Simulation summary

Calculations on Zr5Ga2Sn2 [Cmce] with DFT-r2SCAN yield an absorption cross section per particle volume (C_abs/V) for a small sphere immersed in water, 400 to 700 nm of 15 μm²/μm³ and an absorption cross section per particle volume (C_abs/V) for a small sphere immersed in water, 700 to 1350 nm of 6.0 μm²/μm³.
Calculations on rhombohedral GeSe [R3̄m] with r²SCAN+rVV10 yield an absorption cross section per particle volume (C_abs/V) for a small sphere immersed in water, 400 to 700 nm of 6.7 μm²/μm³ and an absorption cross section per particle volume (C_abs/V) for a small sphere immersed in water, 700 to 1350 nm of 1.7 μm²/μm³.
With DFT-r2SCAN, we obtain for cubic Al₄Pd₄Ca₃ [I4̄3m] an absorption cross section per particle volume (C_abs/V) for a small sphere immersed in water, 400 to 700 nm of 27 μm²/μm³ and an absorption cross section per particle volume (C_abs/V) for a small sphere immersed in water, 700 to 1350 nm of 6.0 μm²/μm³.
Calculations on CaYAu4 [Amm2] with DFT-r2SCAN yield an absorption cross section per particle volume (C_abs/V) for a small sphere immersed in water, 400 to 700 nm of 26 μm²/μm³ and an absorption cross section per particle volume (C_abs/V) for a small sphere immersed in water, 700 to 1350 nm of 5.7 μm²/μm³.
With DFT-r2SCAN, we obtain for hexagonal Sn₆Ni₆Mg [P6/mmm] an absorption cross section per particle volume (C_abs/V) for a small sphere immersed in water, 400 to 700 nm of 13 μm²/μm³ and an absorption cross section per particle volume (C_abs/V) for a small sphere immersed in water, 700 to 1350 nm of 5.2 μm²/μm³.
Calculations on rhombohedral Al₉Ni₃Dy [R32] with DFT-r2SCAN yield an absorption cross section per particle volume (C_abs/V) for a small sphere immersed in water, 400 to 700 nm of 8.8 μm²/μm³ and an absorption cross section per particle volume (C_abs/V) for a small sphere immersed in water, 700 to 1350 nm of 4.1 μm²/μm³.
Calculations on monoclinic AgSb₂Se₄ [C2/m] with r²SCAN+rVV10 yield an absorption cross section per particle volume (C_abs/V) for a small sphere immersed in water, 400 to 700 nm of 6.2 μm²/μm³ and an absorption cross section per particle volume (C_abs/V) for a small sphere immersed in water, 700 to 1350 nm of 2.7 μm²/μm³.
Calculations on Ni5SiP [P4/mmm] with DFT-r2SCAN yield an absorption cross section per particle volume (C_abs/V) for a small sphere immersed in water, 400 to 700 nm of 20 μm²/μm³ and an absorption cross section per particle volume (C_abs/V) for a small sphere immersed in water, 700 to 1350 nm of 3.6 μm²/μm³.
With DFT-r2SCAN, we obtain for orthorhombic Ni₇Ca₂P₄ [Pmn2₁] an absorption cross section per particle volume (C_abs/V) for a small sphere immersed in water, 400 to 700 nm of 23 μm²/μm³ and an absorption cross section per particle volume (C_abs/V) for a small sphere immersed in water, 700 to 1350 nm of 6.0 μm²/μm³.
With DFT-r2SCAN, we obtain for cubic BiGaZn [F4̄3m] an absorption cross section per particle volume (C_abs/V) for a small sphere immersed in water, 400 to 700 nm of 11 μm²/μm³ and an absorption cross section per particle volume (C_abs/V) for a small sphere immersed in water, 700 to 1350 nm of 1.6 μm²/μm³.
With DFT-r2SCAN, we obtain for LaRu2RhGa4 [R-3m] an absorption cross section per particle volume (C_abs/V) for a small sphere immersed in water, 400 to 700 nm of 16 μm²/μm³ and an absorption cross section per particle volume (C_abs/V) for a small sphere immersed in water, 700 to 1350 nm of 6.3 μm²/μm³.
With DFT-r2SCAN, we obtain for Ti6RhSe2 [P-62m] an absorption cross section per particle volume (C_abs/V) for a small sphere immersed in water, 400 to 700 nm of 13 μm²/μm³ and an absorption cross section per particle volume (C_abs/V) for a small sphere immersed in water, 700 to 1350 nm of 3.7 μm²/μm³.
With DFT-r2SCAN, we obtain for orthorhombic AlYB₄ [Cmmm] an absorption cross section per particle volume (C_abs/V) for a small sphere immersed in water, 400 to 700 nm of 17 μm²/μm³ and an absorption cross section per particle volume (C_abs/V) for a small sphere immersed in water, 700 to 1350 nm of 5.9 μm²/μm³.
With r²SCAN+rVV10, we obtain for ZrTe2 [C2/m] an absorption cross section per particle volume (C_abs/V) for a small sphere immersed in water, 400 to 700 nm of 8.9 μm²/μm³ and an absorption cross section per particle volume (C_abs/V) for a small sphere immersed in water, 700 to 1350 nm of 4.3 μm²/μm³.
Calculations on tetragonal CoZrHf₂ [P4/mmm] with DFT-r2SCAN yield an absorption cross section per particle volume (C_abs/V) for a small sphere immersed in water, 400 to 700 nm of 14 μm²/μm³ and an absorption cross section per particle volume (C_abs/V) for a small sphere immersed in water, 700 to 1350 nm of 5.0 μm²/μm³.
Calculations on tetragonal CoLaP [I4₁md] with DFT-r2SCAN yield an absorption cross section per particle volume (C_abs/V) for a small sphere immersed in water, 400 to 700 nm of 15 μm²/μm³ and an absorption cross section per particle volume (C_abs/V) for a small sphere immersed in water, 700 to 1350 nm of 4.1 μm²/μm³.